{"compound": "GaAgNi₂", "space_group": "I4/mmm", "method": "PET-OMat-S (machine-learned potential)", "formation energy [eV per atom]": -0.10}